Simulation summary

YNi3B2 in P6/mmm was studied in r2SCAN meta-GGA, where its average volume per atom equals 11.0 Å^3/atom.
Within a fit to the RPA's screening (on r2SCAN's bands), Ti2RuIr2GeSi in Cc is found to have a screening parameter of 1.48 Å⁻¹.
cubic yttrium hydride oxide in F-43m was studied in r2SCAN meta-GGA, where its mass density equals 4.79 g/cc, its decomposition energy (negative if stable) equals -33 meV atom⁻¹ and its atomization energy per atom equals 5.60 eV per atom.
GeSiTe2Se2 in C2 was studied in r2SCAN+rVV10, where its average volume per atom equals 30.4 Å^3/atom.